First-principles data

The (11-26) surface of Fe7Co (R-3m) was studied in DFT (r2SCAN), where its surface energy γ equals 2.70 J m⁻².

LuHfN2 (R-3m) was studied in DFT (r2SCAN), where its bulk modulus B equals 236 GPa.

Hf3MoC4 (R-3m) was studied in DFT (r2SCAN), where its net magnetic moment μ equals 0.00 μB per atom.

NiIrP (Pnma) (spin-orbit: if heavy) was studied in the bands' velocities (r2SCAN, with PBEsol's spin-orbit correction), where its r2SCAN plasma frequency equals 2.66 eV.

Y6MnBi2 (P-62m) was studied in DFT (r2SCAN), where its calculated density equals 6.35 g/cm³, its energy above the convex hull of competing phases equals -51 meV/atom, its cohesive energy Ec equals 4.19 eV per atom and its density of states at the Fermi level equals 0.30 per eV per atom.

Within DFT (r2SCAN), the (110) surface of Nb5GaSb2 (I4/mcm) is found to have a surface energy γ of 1.69 J m⁻².

The (2-1-13) surface of Co4GaGe3 (R3) was studied in DFT (r2SCAN), where its surface energy γ equals 1.45 J m⁻².

Within DFT (r2SCAN), Sc5O (C2/c, No. 15) is found to have a volume of 20.4 Å3/atom.